{"compound": "gaseous Te(NH2)2⁺", "system": "doublet, cation of: diamidotellurium", "method": "ωB97X-D3(BJ)", "shortest central atom–ligand distance d(Te–N) [angstrom]": 1.929, "maximum Te–N distance (central atom to ligand) [angstrom]": 1.950, "N–Te–N valence angle [°]": 93}